* Ni7 Pd5, (100) thin film, ~12 Å thick ({10-12} of the parent hexagonal lattice), outermost Pd replaced by Ge: DFT-HSE06 calculated band gap 0.0 eV
* Cd1 Sn1 Te4 Zn2 in I-4, No. 82, (100)-oriented surface, slab thickness = 13.0 Å: DFT-HSE06 (remark: doubtful: the cells may differ in a second way, such as a distortion that only some of them made, so their differences needn't come from the stated change) calculated band gap 1.3 eV
* Br4 Cl2 Re1 Tl2 in C2/m, No. 12, (110)-oriented surface, slab thickness = 17.2 Å: HISS (remark: not the ground state) calculated band gap 3.1 eV
* Ag1 Al2 Ni1 in P4/mmm, No. 123: TM calculated band gap 0.0 eV
* ZrNbO4 in C2/m, (001) surface, 19.2 Å film: DFT-HSE06 (remark: doubtful: a missing or small moment may come from starting with too little spin, or none) calculated band gap 0.0 eV
* Al1 O2 Rb1 in I-42d, No. 122: WC calculated band gap 3.9 eV
* In2SeS in P2/m: optPBE-vdW calculated band gap 0.5 eV
* CaZnAsCl in R-3m, sheet, 2 layers: HSE06+D3 calculated band gap 1.8 eV
* Cu2P, (111) film, about 12 Å thick, with Pd for the outermost Cu: HLE17 calculated band gap 0.0 eV
* Ag2In3 in C2/m, (100) surface, 13.5 Å film: rev-vdW-DF2 calculated band gap 0.0 eV
* ordered CdSe0.5Te0.5 in Cm, No. 8, (010)-oriented surface, slab thickness = 6.7 Å: HISS calculated band gap 2.7 eV
* Ti2TaNbC3 in R3m, (11-20) surface, 6.2 Å film: r2SCAN+SOC calculated band gap 0.0 eV